Si(CH3)4 + BH3 → SiH(CH3)3 + BH2CH3 (gas-phase ligand exchange); transition-state theory with Eckart tunneling on CCSD(T)//ωB97X-D3(BJ) (remark: not checked against measurements); log10(k_∞/cm³ molecule⁻¹ s⁻¹) at 100 °C: -22.3; log10(k_∞/cm³ molecule⁻¹ s⁻¹) at 200 °C: -20.4; log10(k_∞/cm³ molecule⁻¹ s⁻¹) at 300 °C: -19.2; log10(k_∞/cm³ molecule⁻¹ s⁻¹) at 400 °C: -18.3
gas-phase conversion of AlH(CH3)2 to Al(SiCl3)(CH3)2 via silylation by Si2Cl6 with release of SiHCl3; transition-state theory with Eckart tunneling on PW6B95-D3(BJ)//ωB97X-D3(BJ) (remark: not checked against measurements; a far lower saddle may exist); log10(k_∞/cm³ molecule⁻¹ s⁻¹) at 100 °C: -21.5; log10(k_∞/cm³ molecule⁻¹ s⁻¹) at 200 °C: -20.1; log10(k_∞/cm³ molecule⁻¹ s⁻¹) at 300 °C: -19.2; log10(k_∞/cm³ molecule⁻¹ s⁻¹) at 400 °C: -18.6
the gas-phase reaction WF6 + SiCl(OSiH3)3 → WClF5 + SiF(OSiH3)3, second reactant: a molecular model of a chloride; surface modeled: silica; transition-state theory with Eckart tunneling on ωB97M-V//ωB97X-D3(BJ) (remark: not checked against measurements); log10(k_∞/cm³ molecule⁻¹ s⁻¹) at 100 °C: -33.6; log10(k_∞/cm³ molecule⁻¹ s⁻¹) at 200 °C: -30.0; log10(k_∞/cm³ molecule⁻¹ s⁻¹) at 300 °C: -27.6; log10(k_∞/cm³ molecule⁻¹ s⁻¹) at 400 °C: -25.9
gas-phase reaction Hf(CH3)2Cp2 + HOSiH2OSiH2OH → Hf(OSiH2OSiH2OH)(CH3)2Cp + CpH, second reactant: a molecular model of a pair of neighbouring silanols; surface modeled: silica; transition-state theory with Eckart tunneling on PW6B95-D3(BJ)//ωB97X-D3(BJ) (remark: not checked against measurements; a proton relay through the neighboring OH wasn't searched, and can be far lower; another of the model's groups binds in the highest saddle, which may lie too low; part of the path wasn't followed, so the barrier may be higher); log10(k_∞/cm³ molecule⁻¹ s⁻¹) at 100 °C: -23.7; log10(k_∞/cm³ molecule⁻¹ s⁻¹) at 200 °C: -22.4; log10(k_∞/cm³ molecule⁻¹ s⁻¹) at 300 °C: -21.5; log10(k_∞/cm³ molecule⁻¹ s⁻¹) at 400 °C: -20.8